DFT results

Compound	System	Theory	Result
gas-phase reaction ScCl3(thf) → ScCl3 + THF	thf: tetrahydrofuran	PBE0-D3(BJ)	initial-state Sc-O bond length for the ligand that is lost 2.106 angstrom; cumulative Wiberg-Mayer bond order of the leaving ligand to the remaining fragment 0.39; relaxed stretching force constant of the bond being broken 132 N/m; Bader charge of the leaving ligand in the reactant 0.09 e; vertical electronic dissociation energy (unrelaxed fragments) 175 kJ mol⁻¹
gas-phase reaction Sc(acac)3 → Sc(acac)2 + acac	acac: acetylacetonato	PBE0-D3(BJ)	initial-state Sc-O bond length for the ligand that is lost 2.088 angstrom; cumulative Wiberg-Mayer bond order of the leaving ligand to the remaining fragment 0.85; Bader charge of the leaving ligand in the reactant -0.74 e; vertical electronic dissociation energy (unrelaxed fragments) 600 kJ mol⁻¹